Calculated properties

r2SCAN+rVV10 run on ZrO2 (polar orthorhombic Pca2₁) doped with La on 6.25% of the cation sublattice and charge-balanced by vacancies on 1.56% of O sites, (001) film, equibiaxial strain -3%, one SQS realization, cell contents Zr30La2O63 finished: mean Bader net atomic charge on zirconium = 2.67 e